When Sb2Sr2MgFe2O8 in I4/mmm is calculated with optB88-vdW (remark: doubtful: the average over energy may be far from the value at the Fermi level itself, and can even change the other way), the DOS within ~0.4 eV of EF is 0.294 states/eV per atom and the DOS spin polarization near EF is -49.01 %.
When tetragonal BaO6SrTi2 in P4/mmm (uniaxially strained by +1.5% along [001]) is calculated with PET-OMAD-S (machine-learned potential), the softest optical mode frequency at q = 0 (negative if unstable) is -203.7 cm⁻¹.
When a sheet of Ga5In3Se8 (-1% equibiaxial in-plane strain) is calculated with DFT-LDA, the conduction-band effective mass is 0.16 mₑ.
When hexagonal GeNb3Ni3Si2 in P-62m (under an applied pressure of 12 GPa) is calculated with DFT (PBEsol), the average volume per atom is 12.9 Å^3/atom.